Computed values

* Mg₄TeO₃ (P6₃mc, No. 186): DFT-r2SCAN (remark: doubtful: the cell and its end members may not have kept one structure) alloy formation enthalpy from the P63mc parent compounds MgTe and MgO 240.6 meV per atom